Simulation summary

- ReAlGe [P4/nmm], on the lattice of ReAlSi: HSE06 hybrid DFT theoretical energy band gap 0.8 eV
- Ge1 Pb1 Se2 Sn2 Te2 [Pm], +1.6% biaxial strain in the (001) plane: HISS theoretical energy band gap 0.8 eV
- Mg3 S1 Se2 [Immm], +2% biaxial strain in the (001) plane: DD-RSH-CAM theoretical energy band gap 3.0 eV
- Ag1 Al2 Au2 Sr1 [C2/m]: r2SCAN meta-GGA theoretical energy band gap 0.0 eV
- Ag3 Cu3 La4 Pt2 [Fmm2]: HSE06 hybrid DFT (remark: doubtful: it relaxed to a cell whose proportions differ from the given one's by over 8%) theoretical energy band gap 0.0 eV
- Cd3 S2 Te2 Zn1 [Pmm2]: rSCAN theoretical energy band gap 0.9 eV
- Au1 Cu1 Nb2 V1 [I4mm]: r2SCAN+SOC theoretical energy band gap 0.0 eV
- La4AlGa3 [Cm], -1% biaxial strain in the (001) plane: DFT (PBEsol) theoretical energy band gap 0.0 eV